Computed values

Task: estimate the ΔSCF r²SCAN result for neutral OV in zinc-blende SiC at a lattice strain of (+1, +1, −1)%.
Answer: 0–0 transition energy 1.059 eV

Task: estimate the VASP (PBE, k-mesh) result for 3C-SiC:OV⁰ [cap: Sn, strain (%): (+0.5, +0.5, 0)].
Answer: 0–0 transition energy 1.002 eV, Huang–Rhys S factor 1.22 and radiative decay time 80.8 ns

Q: What does ΔSCF with r²SCAN (spin-purified singlet) give for hBN with C on B(0,0) B(0,1) B(1,0) B(1,1) N(0,-1) N(0,0) N(1,-1) N(1,0) at (−0.5, +2)% strain?
A: The 0–0 transition energy is 1.859 eV.